optB86b-vdW predicts that a free-standing 2D crystal of GeH (germanium monohydride) has an E_vac − E_CBM of 3.82 eV.